At the r²SCAN+U level, rhombohedral FeO6PdSr2 (R-3) shows a ⟨q_Bader⟩(Sr) of 1.63 e, a ⟨q_Bader⟩(Fe) of 1.94 e, a ⟨q_Bader⟩(Pd) of 1.56 e and a ⟨q_Bader⟩(O) of -1.13 e.